Simulation summary

| Compound | Symmetry | Case | Theory | Remark | Result |
|---|---|---|---|---|---|
| WZ InP | - | -1.6% uniaxial strain along [11-20] | GFN1-xTB (tight binding) | - | lowest Γ-point phonon frequency excluding acoustic modes (imaginary reported as negative) 45.28 1/cm |
| CrTa3 | Immm | on the lattice of V3Cr | MACE-MPA-0 (machine-learned potential) | without LO-TO splitting | maximum zone-center phonon frequency (no LO-TO splitting) 370 1/cm |